First-principles data

Within DFT-r2SCAN, the Frank partial at the edge of an interstitial-type faulted loop in cubic aluminum antimonide (AlSb) (F4̄3m) (Burgers vector b = 1/3⟨111⟩, dislocation line ∥ ⟨110⟩, stacking fault plane (111), most stable core found, periodic dipole array, core–core distance 23 Å) (remark: not checked against measurements) is found to have a shortest Al-Sb bond (at the Sb core) of 2.61 Å, a longest Al-Sb bond (at the Sb core) of 2.84 Å, a shortest Sb-Sb bond (at the Sb core) of 2.82 Å and a longest Sb-Sb bond (at the Sb core) of 2.90 Å.